At the r²SCAN level, the Al4O8Ti(001) surface (space group C2/m, #12) (O termination above Al) shows a calculated surface bandgap Eg of 1.09 eV.
At the r²SCAN level, the N2Ti5(001) surface (space group C2/c, #15) (Ti termination above Ti and N) shows a specific surface energy of 2.63 J m⁻².